Computed values

crystal  symmetry  case  method  remark  result  measured
Sc3IrSi3  Pnma  -  r2SCAN, harmonic  -  lowest zone-centre optical mode frequency calculated with r2SCAN (negative if imaginary) 77 cm^-1; highest zone-centre mode frequency from r²SCAN, neglecting LO–TO splitting 427 cm^-1; r2SCAN minimum phonon frequency ω$_{min}$ over cell-doubling modes (< 0 if imaginary) 52 cm^-1; r2SCAN most negative phonon frequency (0 if no imaginary modes) 0 cm^-1; highest r2SCAN phonon frequency 427 cm^-1; mean vibrational frequency from the r²SCAN functional 246 cm^-1  -
ThW$_{2}$SiC  No. 63  (1 1 2)-oriented surface  the study of adsorption in BEEF-vdW (on RPBE's structures)  -  σ$_{BEEF}$-vdW(ΔE$_{ads}$(H)) 0.10 eV  -
BaVO3  Pm-3m  -  r²SCAN  -  ΔH$_{f}$ -3.0 eV atom⁻¹  -
Sr$_{3}$NiRhO$_{6}$  No. 167  -  r²SCAN  the magnetic order is undecided  site magnetic moment (max.) 1.52 μB; saturation magnetization 0.08 T; magnitude of the spin polarization at the Fermi level 100 %; energy of the lowest non-ferromagnetic order relative to the ferromagnetic state -11 meV per magnetic atom  -
CaCu$_{9}$Ga$_{2}$  No. 141  compare: mixture  RPBE  -  RPBE band gap 0.00 eV  -
Nb$_{4}$Ga$_{2}$C  No. 227  -  r²SCAN  -  ΔH$_{f}$ -0.5 eV atom⁻¹  -
LiMnVO4  Cmcm  (021) surface  r2SCAN+U  -  surface energy 0.7 J m⁻²  -
Ag32Sn7TcSe32  Cm  -  r2SCAN+rVV10  -  density 6.62 g/cc; formation energy with respect to competing phases 54 meV/atom; cohesive energy E$_{c}$ 3.22 eV atom⁻¹; density of states at the Fermi energy 0.00 per eV per atom  -
Ta2Ir  P42/mnm  -  r²SCAN  -  density 18.48 g/cc; formation energy with respect to competing phases -6 meV/atom; cohesive energy E$_{c}$ 8.26 eV atom⁻¹; density of states at the Fermi energy 0.63 per eV per atom  -
ordered MgSe$_{0.8}$S$_{0.2}$  No. 71  element: Mg  r2SCAN-L  -  change of ²⁵Mg's mean shielding with volume 0.41 ppm per %; largest magnetic shielding span of magnesium-25 3 ppm  -
HfZr$_{5}$C$_{6}$  No. 12  temperature: 1600  PET-MAD, by classical dynamics at 300 K  -  linear thermal expansion coefficient at 300 K from molecular dynamics with a universal interatomic potential 7.1 ppm/K  -
Rb3Au3As2  R-3m  -  r²SCAN  -  B$_{0}$ 22 GPa  -
CaAu  No. 63  -  r2SCAN+rVV10  -  atomic volume 25 Å^3/atom  -
Hf$_{4}$AuC$_{2}$N  No. 166  Zn$_\text{i}$ defect  r²SCAN  -  binding energy of an extra zinc atom to the host lattice -0.55 eV; single-Zn insertion potential -0.27 V; excess volume of the cell with one added Zn atom over the pristine cell 13.2 Å^3; change in total magnetization of the cell upon insertion of one Zn atom 0.00 μB  -
Y$_{6}$MgFe$_{2}$  No. 71  -  r²SCAN  -  B$_{0}$ 47 GPa  -
RbNdS$_{2}$  No. 166  (10$\bar{1}$7)-oriented surface  r²SCAN  -  surface energy 0.5 J m⁻²  -
BaSrNiWO6  F-43m  -  r2SCAN+U  -  rigidity modulus 81 GPa; elastic modulus 205 GPa  -
pyrophanite (manganese titanate)  -  -  r2SCAN+U, with HSE06's ε∞  -  frequency of the highest optical mode at the Γ point (LO–TO splitting included) 763 cm^-1  -
AgAsSe2  R-3m  -  r2SCANh  -  computed band-gap energy 0.5 eV  AgAsSe2 (rocksalt (B1), Fm-3m): band gap = 0.9 eV
Ba2MgCu2  R-3m  -  r2SCAN+rVV10  -  density 4.22 g/cc; formation energy with respect to competing phases 69 meV/atom; cohesive energy E$_{c}$ 2.90 eV atom⁻¹; density of states at the Fermi energy 0.78 per eV per atom  -
CuHg$_{2}$GaSe$_{4}$  No. 121  (1 0 1)-oriented surface  r2SCAN+rVV10  -  H$_{2}$O adsorption energy with the functional used in this calculation -0.65 eV  -
Lu$_{2}$Te$_{5}$O$_{13}$  No. 2  -  r2SCAN+D4  -  magnetic moment 0.0 μB per atom  -
AlTaO4  C2/m  (001) surface  r2SCAN+rVV10  -  ionization potential 7.2 eV  -
CaNi$_{2}$Cu$_{3}$  No. 65  -  r²SCAN  -  atomic volume 14 Å^3/atom  -